La2PdCu3Ge4 (space group P-4m2), neutral Pd_Cu (5-fold site), 30-atom simulation cell by r²SCAN → density of states N(E) averaged over approximately EF ± 0.4 eV 0.418 states/eV per atom
Y2Ni2O7 (space group Fd-3m), neutral Y vacancy, 44-atom cell, from the pure elements by optPBE-vdW (remark: doubtful: it includes the strain energy of another functional's geometry) → ΔEf 12.93 eV
Zr4CoPd (space group P4/mcc), (101) surface, 8.2 Å film by HSE (remark: doubtful: it includes the strain energy of another functional's geometry) → surface formation energy 1.78 J m⁻²
ScNi2Ge2(100) surface (space group I4/mmm), thickness t = 3.9 Å by r2SCAN+rVV10 (remark: doubtful: it includes the strain energy of another functional's geometry) → surface formation energy 1.66 J m⁻²
orthorhombic silicon(IV) sulfide (space group Ibam), Br_S, substitution level 1/32 by HSE06+D3 → calculated max. energy gap near EF 2.765 eV, calculated electronic gap between occupied and empty levels 1.019 eV, cell spin magnetic moment 1 μB, maximum spin magnetic moment on a single atom 0.152 μB
Sc6As2S (space group C2/m) by r²SCAN → atomic volume 20.4 Å3/atom
InCoSb (space group F-43m), Ir substituting for Co, 1 in 8 by r²SCAN → density of states N(E) averaged over approximately EF ± 0.4 eV 0.653 states/eV per atom
IrCoCuAl (space group F-43m) by GGA-PBEsol → density of states N(E) averaged over approximately EF ± 0.2 eV 1.044 states/eV per atom, mean Fermi velocity ⟨vF⟩ 2.736 10⁵ m/s, near-EF spin polarization -60.42 %, Voigt–Reuss–Hill shear modulus 78.52 GPa, VRH Young's modulus 210.0 GPa, C11 256.0 GPa